First-principles data

With r2SCAN meta-GGA, we obtain for RuNi6Pd2 intermetallic (Immm) an average volume per atom of 12.1 A^3/atom. Calculations on the magnesium gold antimonide MgAuSb (F-43m) (ε_biax = +2% in the (001) plane) with TM yield an average volume per atom of 22.5 A^3/atom. With GGA-PBEsol, we obtain for the potassium scandium bismuth oxide KScBi2O6 (R3) a c13 of 70.78 GPa, a c33 of 128.3 GPa, a c44 of 46.31 GPa, a Poisson's ratio (Hill) of 0.319, a longitudinal wave velocity of the polycrystalline aggregate of 4.995 km s⁻¹ and a transverse sound velocity v_t of the polycrystalline aggregate of 2.573 km s⁻¹. Calculations on germania (P21/c) with GGA-PBEsol yield an average electron effective mass of 0.53 m0.